Crystal	System	Theory	Remark	Oxygen-17 quadrupolar coupling C_Q [MHz]
a-InGaZnO4 at a low density of 5.24 g/cm³	O atom (bonded to 4 In at 2.11 to 2.50 Å), defect-free, melt-quenched sample 2	HSE06 on r2SCAN geometries	such values missed their lab check; a learned potential made the glass	3.36